Computed values

Cd3SbCl3 [Pm] was studied in r2SCAN+rVV10, where its calculated density equals 4.20 g/cm3, its E_compound − E_competing phases equals 96 meV atom⁻¹ and its cohesive energy per atom equals 2.38 eV atom⁻¹. ordered ScSb0.5P0.5 [P6_3/mmc] was studied in r2SCAN+rVV10, where its rigidity modulus equals 52 GPa and its Young modulus equals 130 GPa. CuLaBaTe3 [Pnma] was studied in HSE06, where its calculated band gap equals 1.37 eV. The (100) surface of β-W-type InNb3 was studied in r2SCAN, where its electron work function equals 3.92 eV.